{"formula": "AuBi2Sb", "sg": "R-3m", "case": "(10-10) surface, 3.7 Å film", "xc": "EV93", "remark": "doubtful", "density of states within about 0.2 eV of the Fermi level [states/eV per atom]": 0.453}
{"formula": "Co2Nb", "sg": "P63/mmc, No. 194", "case": "(10-10)-oriented surface, 4.1 Å film", "xc": "hybrid DFT (HSE06)", "density of states within about 0.2 eV of the Fermi level [states/eV per atom]": 0.336, "spin polarisation near the Fermi level [%]": 5.75, "largest spin moment on one atom [μB]": 1.964}